DFT results

DFT (LDA) gives a Zr<sub>2</sub>O(001) slab (No. 136) (9.8 Å film) a work function of 3.55 eV. DFT-r2SCAN predicts that arsenic on the sulfur site (site 2 of 3) in Mg<sub>2</sub>Cd<sub>3</sub>S<sub>3</sub>Se<sub>2</sub> (No. 44) (1 in 9) has a cell spin magnetic moment of 1 Bohr magnetons and a maximum local spin moment of 0.413 Bohr magnetons. DFT-HSE06 predicts that an In<sub>3</sub>AlN<sub>3</sub>P(010) slab (No. 8) (10.7 Å film) has a CBM depth below vacuum of 3.93 eV. DFT-r2SCAN gives manganese on the nickel site (site 3 of 3) in WNi<sub>7</sub> (No. 187) (1 in 21) (remark: doubtful: the cells may be in different spin or electronic states, so their differences needn't come from the stated change) a volume change per atom of 1.398 %. DFT-r2SCAN predicts that KIrS2 (R-3m) has a unit-cell parameter a of 3.707 angstrom, a length of lattice vector c of 20.12 angstrom, a calculated density of 6.145 g/cm3, an average nearest-neighbor distance of 2.585 angstrom and a minimum interatomic distance of 2.415 angstrom. HSE12s predicts that TaSn3S2Se6 (P2/m) has a theoretical band gap E<sub>g</sub> of 0.00 eV. TASK predicts that a Ga<sub>2</sub>AlP<sub>2</sub>Sb(010) slab (No. 8) (8.0 Å film) has a CBM depth below vacuum of 3.66 eV. r2SCAN+D3(BJ) predicts that Ga8Te3Se5 (Cm) has a cell volume per atom of 26.7 Å³ per atom.